Simulation summary

formula, system, method, remark, result
V_Si near the interface of Si0.5Ge0.5 grown pseudomorphically on Si(001), "0.7 Å into Si from interface 1, site bonded to 1 Ge and 3 Si", HISS, one site in one model; a nearby site is lower; a lower state of another sort isn't counted; the same calculation in HSE06 missed its lab check, defect effective U parameter centered on charge state +1 0.28 eV
"defect of charge +2 consisting of holes self-trapped as a peroxide in an amorphous oxide of indium, gallium and zinc in the atomic ratio 3:1:1", average for sites at the top of the valence band, HSE06 (relaxed in HSE06), "a learned potential made the glass; not checked against measurements, and a related check on crystals missed", effective electron correlation energy (U) -0.63 eV